First-principles data

1. ZnO, complex of a H interstitial defect and Cu on the Zn site ($\mathrm{H_{i}}$–$\mathrm{Cu_{Zn}}$), charge +1, spin 1/2, about Cs symmetry, nucleus: O with 1 Cu at 1.90 Å and 3 Zn at 2.02 Å, 1.9 Å from the atom with the most spin: r2SCAN on HSE06 geometries (remark: in a test radical the isotropic part was over 25% off the all-electron value) isotropic hyperfine interaction with the oxygen-17 nucleus -47.8 MHz, b(¹⁷O) in A∥ = a + 2b -23.8 MHz
2. hydroxylated monoclinic ZrO$_{2}$ ($\bar{1}$11) surface with a bridging OH density of 4.5 nm⁻², reaction [C4H10O3P]H* + Hf(NMe2)4 → [C4H10O3P]Hf(NMe2)3* + HNMe2 (Hf(NMe2)4 = tetrakis(dimethylamido)hafnium) at a full inhibitor layer of butylphosphonic acid (bound by BuPO3H2 + OH* → PC4H10O3* + H2O; 4.5 per nm²), 1.33 nm² cell, gas at 10 Pa: transition-state theory on r2SCAN+rVV10 (remark: not checked against measurements; a product has no bond to the surface, and might desorb; an unconfirmed saddle; other bonds change too; the reference layer relaxed to a lower form; the separated products may be too high; with estimated vibrations) log10(net TOF / s⁻¹) at 150 °C, without competing reactions -2.3, log10(net TOF / s⁻¹) at 250 °C, without competing reactions -2.9, log10(net TOF / s⁻¹) at 350 °C, without competing reactions -3.3
3. first intermediate in the aqueous cleavage of the Si-O bond of Si(CH3)2(OH)-OSiH3 (a cluster model of a low-k organosilicate) by HF, 3 further explicit waters, etchant at 1 mol/L, associative path; at this point: adduct: B3LYP-D4/C-PCM d(Si–O) for the bond to the leaving group 1.792 Å, length of the new Si-F bond 1.769 Å, ∠(new bond, bond to LG) 166 deg
4. NMe3 adsorbed on Mo(110), with half a layer of O in threefold hollows (2×1), coverage 0.89 per nm², intact: r2SCAN+rVV10 deformation energy of the substrate 0.21 eV, E$_{def}$(adsorbate) 0.06 eV, interaction energy (E$_{int}$) of the distorted fragments, adsorbate and surface -1.34 eV, nonlocal correlation contribution to the adsorption energy (dispersion) -0.46 eV
5. reaction Ru(cyclo[C(CH(CH3)2)CHCHC(CH2)CHCH])(tmm)* → Ru(tmm)* + cyclo[C(CH(CH3)2)CHCHC(CH2)CHCH]* on Ru(0001), tmm: trimethylenemethane: RPBE//rev-vdW-DF2 (remark: this method puts whole depositions too far uphill) ΔE of reaction with adsorbates at infinite separation -0.34 eV
6. RuAl (space group Pm$\bar{3}$m), step running parallel to [011] on Al-terminated (100) terraces, unreconstructed, one layer high, from the vicinal (2 -1 1) surface with terraces 4.2 Å wide, third lowest-energy edge termination in PBEsol at midway chemical potentials, whose least coordinated atom is Ru with 8 neighbours, with 1 fewer Al atom per period than the crystal and its terraces would have: LDA on rescaled PBEsol geometries (remark: the same calculation in r2SCAN+rVV10 missed its lab check) step formation energy per period at chemical potentials midway between the elemental limits 2467 meV, formation energy per unit length of step edge (chemical potentials centered between the pure-element bounds) 589.1 meV/Å, E$_{step}$ per period (Ru-rich, μ_Ru = μ of pure Ru) 1839 meV, E$_{step}$ per period (Al-rich, μ_Al = μ of pure Al) 3095 meV
7. non-crystalline Ga-Zn oxide of metal composition Ga:Zn = 1:1, O atom (bonded to 1 Ga and 3 Zn; 2.96 Å from the defect) at an O vacancy holding one H (charge -1; as H on metal; the missing O was bonded to 2 Ga and 2 Zn; nearest metals Ga at 1.3 Å, Zn at 1.8 Å, Zn at 2.1 Å, Zn at 3.2 Å and Zn at 3.4 Å): HSE06 on r2SCAN geometries (remark: such values missed their lab check; a learned potential made the glass; metals trap two of the electrons, and in HSE06 such forms are almost never as stable as charge +1) ¹⁷O QCC (C_Q) 2.81 MHz
8. the aqueous reaction HF + GeF3(OSiH3) → SiH3(OH) + GeF4, undissociated molecules at 1 mol/L in pure water, no explicit solvent: LC-ωPBE-D3(BJ)/SMD//B3LYP-D4 (remark: checked against only a few measurements; the continuum hydrates HF too weakly) reaction free energy at 25 °C -0.4 kJ/mol
9. In-Ga-Zn oxide (amorphous, 1:3:2 metal atomic ratio), Zn atom (bonded to 4 O; 3.89 Å from the defect) at an O vacancy (charge 0; the missing O was bonded to 2 Ga and 1 Zn; nearest metals Ga at 1.6 Å, Ga at 1.7 Å, Zn at 1.8 Å, Ga at 3.7 Å and Zn at 3.9 Å): r2SCAN meta-GGA (remark: such values missed their lab check; a learned potential made the glass) ⁶⁷Zn NMR quadrupolar coupling parameter C_Q -13.2 MHz, electric-field-gradient (EFG) asymmetry η 0.65
10. NiSi$_{2}$ (space group Fm$\bar{3}$m), unsupported 0.31-nm-thick nanosheet with (111) faces, made, 3 atomic layers, both faces Si-terminated and cut 0.78 Å above the next Ni layer, 300 K, current along [10-1]: r2SCAN meta-GGA (remark: not checked against measurements) ballistic conductance per unit width G/W 4.20 G₀/nm, ballistic conductance per unit area 1.05 ×10¹⁵ S/m², bulk-normalized ballistic conductance per area 1.90, electrical conductivity normalized to the bulk value for the same constant relaxation time 1.80
11. 4H-SiC, complex of a Si-site vacancy and Ti on the Si site ($\mathrm{V_{Si}}$–$\mathrm{Ti_{Si}}$), 4H polytype, charge -3, spin 1/2, on the hexagonal site of Si and the quasi-cubic site of Si, about C1 symmetry, nucleus: Si with 4 C at 1.83 to 1.90 Å, 1.83 Å from the atom with the most spin: PBEsol on HSE06 geometries (remark: the isotropic part lacks core polarization) ²⁹Si Fermi contact term 20.7 MHz, b(²⁹Si) (A∥ = a + 2b) 0.30 MHz
12. InGaZnO$_{4}$ (amorphous, bare surface), reaction H2 → H* + H* (dissociative adsorption), 1.16 nm² cell: rev-vdW-DF2//r2SCAN+rVV10 (remark: r2SCAN+rVV10 missed its lab check on barriers; one patch of a glass that a learned potential made) intrinsic activation energy (adsorbed state to transition state) 0.19 eV, transition-state energy relative to the separated reactants 0.03 eV
13. bismuth-doped SiGe (F-43m) with a dopant concentration of 3.7×10²⁰ atoms/cm³ (1.56% of the germanium replaced), ordered alloy, periodic array of neutral dopants, at the undoped r2SCAN lattice, no spin-orbit coupling: r2SCAN meta-GGA (remark: not checked against measurements) shift of the valence band maximum on doping, referenced to the host atomic cores -0.015 eV, fraction of spectral weight preserved at the valence band edge 100 %, projection of the VBM state onto Bi 1.1 %, change in CBM energy due to doping, with the host atom cores as reference -0.043 eV, Bloch spectral weight of the CB edge 95 %, CBM weight on Bi 3.3 %
14. amorphous Ga-Zn oxide (Ga:Zn = 5:1), Ga atom (neighbours O at 1.85, 1.88, 1.90 and 2.28 Å; nearest metal Ga at 2.91 Å; 4.4 Å from the defect) with the most spin in its sphere at an O vacancy holding one H (charge 0; as H on metal; the missing O was bonded to 3 Ga; nearest metals Ga at 1.8 Å, Ga at 1.9 Å, Ga at 2.3 Å, Ga at 2.9 Å and Ga at 3.3 Å): HSE06 on r2SCAN geometries (remark: not checked against measurements; a learned potential made the glass; this method's Ga and In couplings were 30 to 70% too small in two measured radicals; the isotropic part lacks core polarization; this form is never the stable one in HSE06) a$_{iso}$ for ⁶⁹Ga 1684 MHz, smallest-magnitude principal component of the ⁶⁹Ga HFC tensor 1618 MHz, principal ⁶⁹Ga HFCC (middle in magnitude) 1619 MHz, ⁶⁹Ga hyperfine tensor eigenvalue of greatest magnitude 1815 MHz
15. gaseous Ta(OMe)4, name: tetramethoxotantalum: binary-encounter-Bethe (BEB) theory on Hartree-Fock orbitals with an ωB97M-V threshold (remark: not checked against measurements; Hartree-Fock's electronic state may differ from DFT's) total EI cross section (8 eV) 0.216 Å², total EI cross section (10 eV) 0.504 Å², total EI cross section (12 eV) 0.788 Å², total EI cross section (15 eV) 2.45 Å², total EI cross section (20 eV) 6.34 Å², total EI cross section (30 eV) 13.1 Å²
16. In-Ga-Zn oxide (amorphous, 1:3:6 metal atomic ratio), Zn atom (bonded to 4 O; 3.96 Å from the defect) at interstitial H (charge +1; as a hydroxyl; nearest metals Zn at 2.5 Å, In at 2.5 Å, Zn at 2.8 Å, In at 2.8 Å and Zn at 2.8 Å): r2SCAN meta-GGA (remark: not checked against measurements; a learned potential made the glass; without the cell's charged background, about 0.2 eV higher per unit of positive charge; with the core hole its sign may differ) initial-state contribution to the Zn 1s binding energy shift from the average over Zn atoms in the defect-free film 0.20 eV, change in the atom's initial-state Zn 1s binding energy on introducing the defect 0.20 eV
17. m-ZrO$_{2}$ (space group P21/c) with substitutional Al at 6.25% and Ce at 3.12% of cation sites plus charge-compensating vacancies at 1.56% of O sites, stress-free, one quasi-random Zr29Al2CeO63 cell: r2SCAN meta-GGA (remark: not checked against measurements) min(a$_{pc}$, b$_{pc}$, c$_{pc}$) 5.151 Å, median of the three pseudocubic lattice parameters 5.201 Å, longest cell edge in the pseudocubic setting 5.314 Å
18. free-standing (001) slab of tetragonal (P42/nmc) HfO$_{2}$ with 3 cation layers, indexed on a 3.6 × 3.6 × 5.2 Å cell, bare, held to its symmetry: one-shot HSE06 on r2SCAN+rVV10 orbitals and geometries (remark: this method missed its lab check; keeps its phase only while its symmetry is held; the k-mesh can miss a band edge) ionisation potential from the bulk valence band maximum averaged over the two faces 8.79 eV
19. gas-phase reaction MoOF4 + Si(NH2)(OSiH3)3 → Mo(OSi(OSiH3)3)(NH2)F4, second reactant: a molecular model of an amino group on oxide; surface modeled: silicon oxynitride: PBE0-D3(BJ)//ωB97X-D3(BJ) (remark: not checked against measurements) enthalpy change from reactants to products at 298 K -18.9 kJ/mol
20. a shorted capacitor of polar (Pca21) HfO2 (001) between Mo-ended MoN(0001) electrodes, 8 cation planes thick, NiAs-type MoN strained to fit the film, abrupt single-domain model, polarization counted from cubic fluorite: spin-polarized r2SCAN+rVV10 on geometries relaxed without spin (remark: the same calculation in HSE06 missed its lab check; the electrode is strained by up to 5.7%) electron injection barrier at the electrode from which the polarization points away 1.71 eV, Φ$_{n}$ (P pointing toward the interface) 2.17 eV, hole Schottky barrier height with polarization pointing away from the interface 3.28 eV, p-type SBH (polarization into the interface) 2.82 eV
21. the aqueous cleavage of the Si-O bond of Si(OH)3-OSi(OSiH3)3 (a cluster model of SiO2) by HF, 3 further explicit waters, etchant at 1 mol/L, associative path: r2SCAN-D4/SMD//B3LYP-D4 (remark: this method missed its lab check; the change with temperature is unreliable) log10 of the per-bond transition state theory rate in s⁻¹ at 80 °C in 1 M etchant 3.3
22. gaseous VOF2, name: difluorooxovanadium: CCSD(T)//ωB97X-D3(BJ) (remark: not checked against measurements; a large triples correction) IP_vert 10.54 eV, AIE 10.21 eV
23. pristine p(2×2)-reconstructed Si(100) with buckled dimers, surface Si atom (bonded to H and 3 Si; 0.5 Å below the adsorbate-free surface's top heavy atom) beside intact adsorbed SiH3(NiPr2), coverage 0.85 per nm²: r2SCAN+rVV10 (remark: at best metastable, as a reacted form is lower) bonded Si–H distance 1.67 Å, d$_{min}$(Si–Si) 2.36 Å, largest bonded Si–Si distance 2.40 Å
24. gas-phase ion-pair formation e⁻ + BCl2(NHtBu) → BCl(NHtBu)⁺ + Cl⁻ + e⁻: r2SCAN-D4//ωB97X-D3(BJ) (remark: not checked against measurements) thermochemical threshold E$_{th}$(0 K) 7.74 eV
25. L12 Al$_{3}$Sc Σ5 (310)[001] STGB containing Si substituted for Sc, 0.95 solute atoms per nm²: RPBE (remark: not checked against measurements) energy of segregation from the same kind of site in bulk Al$_{3}$Sc to the most stable site (negative if bound) -1.24 eV
26. P replacing Al at the coincidence interface of Al$_{3}$Sc(111) with O-terminated α-quartz SiO$_{2}$(0001), one solute atom per 0.87 nm², matched at 3:4 surface cells, rotated by 30°, SiO2 strained by 1.7% and 1.7%: DFT (PBEsol) (remark: the same calculation in r2SCAN missed its lab check; an idealized interface, with no sites tried inside the SiO2; the partner has distorted; a lower structure may exist; the conductor would break within itself first; the fracture surfaces are metastable; the bare oxygen-rich face may have a lower form) Rice-Wang strengthening energy per solute atom (positive = strengthening, negative = embrittling), solute remaining on the Al$_{3}$Sc surface 0.25 eV
27. N$_{2}$O* → NO* + N* on Ir(111): optB88-vdW//rev-vdW-DF2 (remark: not checked against measurements) ΔE of reaction with adsorbates at infinite separation -1.24 eV
28. breaking of the Si-N bond by HF$_{2}$⁻(aq) in SiN_x modeled as the cluster Si(NHSiH$_{3}$)(NH$_{2}$)$_{2}$-NH$_{2}$, 3 further explicit waters, etchant at 1 mol/L, associative path: ωB97M-V/C-PCM//B3LYP-D4 (remark: this method missed its lab check) free energy of the pre-reaction complex with respect to the isolated reactants at 25 °C 34.2 kJ/mol, relative Gibbs energy of TS1 (Si-F formation, 25 °C, separated reactants taken as zero) 47.4 kJ/mol, Gibbs free energy change for forming the intermediate adduct from the separated reactants at 25 °C -9.7 kJ/mol, Gibbs free energy of TS2 (Si–N bond cleavage) relative to the separated reactants at 25 °C -1.7 kJ/mol, Gibbs energy ΔG of the post-reactive complex relative to the reactants at infinite separation (25 °C) -16.7 kJ/mol
29. gas-phase dissociation SiCl2(NEtMe) → SiCl(NEtMe) + Cl: CCSD(T)//ωB97X-D3(BJ) (remark: not checked against measurements) BDE(0 K) 2.61 eV
30. a single Mo adatom on Cu(110) under 3% of biaxial tension: r2SCAN+rVV10 (remark: the adatom is metastable, as it's lower once it enters or rearranges the surface) adatom–surface-atom exchange energy -0.462 eV
31. addition channel of the gas-phase MoOCl$_{3}$ + SiH$_{4}$ reaction leading to MoH(SiH$_{3}$O)Cl$_{3}$: ωB97M-V//ωB97X-D3(BJ) (remark: not checked against measurements) enthalpy change from reactants to products at 298 K -34.7 kJ/mol, Gibbs free energy of reaction at 100 °C and 1 bar 14.7 kJ/mol, Gibbs free energy of reaction at 200 °C and 1 bar 28.7 kJ/mol, Gibbs free energy of reaction at 300 °C and 1 bar 42.6 kJ/mol, Gibbs free energy of reaction at 400 °C and 1 bar 56.5 kJ/mol
32. Heusler Ni$_{2}$ZrAl, r2SCAN structure: r2SCAN + Boltzmann transport with a constant mean free path (remark: this method missed its lab check; the lattice has imaginary phonons at 295 K in one or more functionals; the bands' parts of the mean Hall coefficient nearly cancel, so unequal scattering could change even its sign) Hall carrier density at 295 K from the absolute value of the average Hall coefficient 106 ×10²² cm⁻³, μ$_{H}$/λ at 295 K (mean free path λ in nm) 0.0619 cm2/V·s